Calculated properties

| formula | system | method | remark | result |
|---|---|---|---|---|
| I-precovered Ir(111) (2.9 I per nm²) with adsorbed IrF | in-plane cell area 1.03 nm² | optB88-vdW//rev-vdW-DF2 | the same calculation in rev-vdW-DF2 missed its lab check on clean surfaces | reaction energy of formation from solid iridium, gaseous HF and gaseous H2 0.60 eV; adsorption energy difference from the bare surface (positive if weaker) 0.03 eV |
| CH2CCHCCH2 adsorbed on Mo(111) | - | rev-vdW-DF2 | this method missed its lab check | E_form using CH4 gas and H2 gas as references 3.90 eV |
| missing O atom near the interface of amorphous SiO2 with amorphous InGaZnO4 | 1.6 Å deep in a-SiO2 from interface 1, bonded to 2 Si and 1 Zn, for EF at the valence band edge of a-InGaZnO4 and O2 molecules as the reservoir | HISS | one site in one model; not checked against measurements | formation energy for a defect charge of +2 -1.42 eV; formation energy for a defect charge of 0 6.16 eV |
| SiHCl2(ads) on TiSi2(111) (C54 phase, Si-terminated, precovered with CH3CH(CH3)O at 4.4 × 10¹⁴ cm⁻²) | in-plane cell area 1.36 nm² | r2SCAN+rVV10//rev-vdW-DF2 | the same calculation in rev-vdW-DF2 missed its lab check on clean surfaces; the surface itself rearranges; the layer rearranges into a higher form than its reference, and a lower one may exist; an adsorbed state may be short-lived; the layer has a lower arrangement that the search missed; the search may have missed a lower arrangement of the layer | formation energy w.r.t. HCl(g) + SiH4(g) + H2(g) -0.99 eV; adsorption energy difference from the bare surface (positive if weaker) 1.30 eV |
| interstitial N2 molecule in a-GaZnO with Ga:Zn = 2:1 | at the edge of a void, where it stays intact as N2 at net charge 0, neither N attached to a metal, electron chemical potential at the CBM, N2 gas reservoir | HSE06 (relaxed in HSE06) | a learned potential made the glass; not checked against measurements; without dispersion; one site in one model | energy of formation for charge state 0 0.63 eV |
| Al(N(CH3)2)(acac) adsorbed on Al/Co-terminated CoAl(110) | acac: acetylacetonate | RPBE//rev-vdW-DF2 | the same calculation in rev-vdW-DF2 missed its lab check | formation energy relative to Al(s), CH4(g), H2O(g), NH3(g) and H2(g) 5.78 eV |
| a-In-Ga-Zn-O (In:Ga:Zn = 2:1:2) containing an O_i defect | at a site where it rests at charge 0 as a peroxide ion, with O bonded to Zn at 2.10 Å, In at 2.20 Å, In at 2.21 Å, and O bonded to In at 2.28 Å, In at 2.41 Å, In at 2.51 Å, Fermi level at the conduction band minimum, against ½O2 | HSE06 | a learned potential made the glass; not checked against measurements, and a related check on crystals missed; one site in one model | energy of formation for charge state 0 0.95 eV; energy of formation for charge state -2 -0.83 eV |
| interstitial O2 molecule in a-InGaO with In:Ga = 2:1 | site: beside a void, form at q = 0: triplet O2, metal bonds: none on either O, EC − EF = 0 eV, reference: O2(g) | HSE06 (relaxed in HSE06) | a learned potential made the glass; not checked against measurements, and a related check on crystals missed; without dispersion; one site in one model | energy of formation for charge state 0 1.00 eV; energy of formation for charge state -1 0.55 eV; energy of formation for charge state -2 0.84 eV |